DFT results

| crystal | space group | system | theory | remark | result |
|---|---|---|---|---|---|
| zinc-blende ZnS | F-43m | Sn on S's site | r2SCAN | the spin is unsure | unpaired electrons (charge +4) 0.0; unpaired electrons (charge 0) 2; unpaired electrons (charge -1) 1; unpaired electrons (charge -2) 0.0; local moment on the Sn atom (charge 0, in its PAW sphere) 0.57 μB; local moment on the Sn atom (charge -1, in its PAW sphere) 0.28 μB |
| Al1 In1 P2 | P-4m2, no. 115 | Fe interstitial defect (Fe_{i}) | r2SCAN | a lower state may be missing | unpaired electrons (charge +3) 5; unpaired electrons (charge +2) 4; unpaired electrons (charge +1) 3; unpaired electrons (charge 0) 2; local moment on the Fe atom (charge +3, in its PAW sphere) 3.35 μB; local moment on the Fe atom (charge +2, in its PAW sphere) 3.09 μB |
| orthorhombic Ta3N5 | - | Ce dopant on a Ta site (Ce_{Ta}), substitutional on Wyckoff letter c (multiplicity 4), nitrogen coordination number 6, mean neighbour distance 2.08 Å | r2SCAN | - | unpaired electrons (charge +3) 0.0; unpaired electrons (charge +2) 1; unpaired electrons (charge +1) 0.0; unpaired electrons (charge -1) 0.0 |
| cristobalite-like GeSe2 | I-42d, no. 122 | Li dopant on a Ge site (Li_{Ge}) | r²SCAN+rVV10 | - | unpaired electrons (charge +3) 0.0; unpaired electrons (charge +2) 1; unpaired electrons (charge +1) 0.0; unpaired electrons (charge 0) 1; unpaired electrons (charge -1) 0.0 |
| In1 Sb1 | - | Mn dopant on an In site (Mn_{In}) | r²SCAN+rVV10 | - | unpaired electrons (charge -1) 5; local moment on the Mn atom (charge -1, in its PAW sphere) 4.27 μB |
| rock-salt PbSe | Fm-3m | interstitial Ti | r²SCAN+rVV10 | the spin is unsure; a lower state may be missing | unpaired electrons (charge +4) 0.0; unpaired electrons (charge +3) 1; unpaired electrons (charge +2) 2; local moment on the Ti atom (charge +3, in its PAW sphere) 0.87 μB; local moment on the Ti atom (charge +2, in its PAW sphere) 1.11 μB |
| Cu2O | Pn-3m | interstitial Pd | r2SCAN | the spin is unsure; a lower state may be missing | unpaired electrons (charge 0) 0.0; unpaired electrons (charge -1) 1; local moment on the Pd atom (charge -1, in its PAW sphere) 0.07 μB |
| InAl3As4 | P-43m | Zr on Al's site, an ordered alloy | r2SCAN | - | unpaired electrons (charge +1) 0.0; unpaired electrons (charge 0) 1 |